Simulation summary

DFT (r2SCAN) predicts that BaCu2NbN3 (#8) (no spin) has a computed band gap of 0.00 eV. r2SCANh gives NaCu3Mg2Ru2O12 (Pn-3) a computed band gap of 1.03 eV. DFT (r2SCAN) predicts that ZnAlN (#160) has a computed band gap of 0.00 eV. hybrid DFT (HSE06) gives h-YFeO3 (#185) a computed band gap of 3.07 eV. In the lab, YFeO3 (Pnma) shows a band gap of 2.6 eV (n-type). hybrid DFT (HSE06) gives La2AcMnPO3Se (#129) a computed band gap of 1.87 eV. r2SCAN+rVV10 predicts that Bi2CuAlS5 (Immm) has a computed band gap of 0.00 eV. DFT (r2SCAN) gives Mg2Sc2O5 (#8) a computed band gap of 3.56 eV. HSEsol gives LiLaSe2 (#166) a computed band gap of 2.27 eV. DFT (r2SCAN) predicts that Ir3Cu5 (P4/nmm) has a computed band gap of 0.00 eV. GW (G0W0@HSE06) gives K2ZnO(O2) (#36) a computed band gap of 5.52 eV. hybrid DFT (HSE06) gives Ba3YInSb4 (#58) a computed band gap of 0.82 eV. r2SCAN+rVV10 gives BiGeSe4 (P2/c) a computed band gap of 1.19 eV. hybrid DFT (HSE06) gives Na8Sn4O11 (#1) a computed band gap of 2.17 eV. DFT (r2SCAN) gives HoRh2 (#227) (remark: 4f levels left out) a computed band gap of 0.00 eV. hybrid DFT (HSE06) gives Si3N4 (Imma) a computed band gap of 3.41 eV. As measured, Si3N4 (amorphous) has a band gap of 5.0 eV (stoichiometric). r2SCAN+rVV10 gives Mg2NiP2 (#65) a computed band gap of 0.00 eV.